Calculated properties

Within LAK on r2SCAN geometries, a Zn atom (bonded to 3 O at 1.85 to 1.91 Å) in amorphous InGaZnO4 with a low mass density of 5.24 g cm⁻³ (defect-free, quenched sample 3) (remark: such values missed their lab check; a learned potential made the glass) is found to have a quadrupole coupling C_Q of ⁶⁷Zn of 54.7 MHz.